Computed values

According to ωB97M(2) with measured sublimation enthalpies, the reaction Ru(EtCp)2(g) + 19 H2(g) → Ru(s) + 14 CH4(g) (remark: the same calculation in ωB97M-V missed its lab check) has a reaction enthalpy at 298 K of -12.08 eV. According to CCSD(T) with measured sublimation enthalpies, the reaction MoO2Cl2(g) + 2/9 (CH3)3CNH2(g) → Mo(s) + 8/9 CO2(g) + 1/9 N2(g) + 2 HCl(g) + 2/9 H2O(g) has a reaction enthalpy at 298 K of 0.48 eV.